{"compound": "Cs2ZnPb", "space_group": "Cmcm", "method": "r²SCAN shifted to the HSE06 gap+SOC", "computed onset above band gap [eV]": 0.26, "onset of direct absorption at 10 per μm [eV]": 1.23, "direct absorption at 589 nm [per μm]": 55, "efficiency of an ideal solar cell 0.5 μm thick by direct absorption [%]": 19.7}
{"compound": "Ga₂PtPdSr", "space_group": "P4/nmm", "method": "r2SCAN meta-GGA", "colour CIELAB (L*)": 85, "colour CIELAB (a*)": -1, "colour CIELAB (b*)": 9, "colour CIELAB (C*)": 9}
{"compound": "Ga₂MnTi₂", "space_group": "P4/mbm", "method": "r2SCAN meta-GGA", "colour CIELAB (L*)": 77, "colour CIELAB (a*)": 1, "colour CIELAB (b*)": 6, "colour CIELAB (C*)": 7}
{"compound": "CdRb₂P₂O₇", "space_group": "P2₁/c", "method": "r2SCAN meta-GGA", "mean electron effective mass [m_e]": 0.55}
{"compound": "AlZnCoHf", "space_group": "F-43m", "method": "r2SCAN meta-GGA", "permittivity at 633 nm (ε1)": 7.7, "permittivity at 633 nm (ε2)": 20}
{"compound": "InZn₂Ag", "space_group": "Cm", "method": "r2SCAN meta-GGA", "permittivity at 633 nm (ε1)": -22, "permittivity at 633 nm (ε2)": 23}
{"compound": "Co₇Mn₂Nb₃", "space_group": "R-3m", "method": "r2SCAN meta-GGA", "nearest neighbours (Co–Co) [Å]": 2.34, "nearest neighbours (Mn–Co) [Å]": 2.45, "nearest neighbours (Nb–Co) [Å]": 2.75, "nearest neighbours (Nb–Mn) [Å]": 2.78}
{"compound": "Mg2Pd9Bi", "space_group": "P4/mmm", "method": "r2SCAN meta-GGA", "quadrupole coupling size (Bi) [MHz]": 62.3, "highest NQR line (Bi) [MHz]": 10.4}
{"compound": "Co₃Cu₅Sr₄Ba₄O₂₄", "space_group": "P1", "method": "r²SCAN+U", "nearest neighbours (Co–O) [Å]": 1.79, "nearest neighbours (Cu–O) [Å]": 1.92, "nearest neighbours (Sr–O) [Å]": 2.64, "nearest neighbours (Ba–O) [Å]": 2.72}
{"compound": "Mn₂KCs₂Br₇", "space_group": "I4/mmm", "method": "HSE06 hybrid DFT", "sizes of the largest moments within atomic spheres (Mn) [μB]": 4.51}
{"compound": "MnHgKBr₅", "space_group": "C2/c", "method": "r²SCAN+U+rVV10", "electron mass (at 11° from [10−1]) [m_e]": 0.46, "electron mass (along b) [m_e]": 0.69, "electron mass (at 13° from [101]) [m_e]": 0.74}
{"compound": "C₅H₆Br₂S₅", "space_group": "P-1", "method": "r²SCAN+rVV10 shifted to the HSE06 gap", "computed onset above band gap [eV]": 0.39, "onset of direct absorption at 10 per μm [eV]": 2.75, "direct absorption at 589 nm [per μm]": 0.00, "efficiency of an ideal solar cell 0.5 μm thick by direct absorption [%]": 9.5}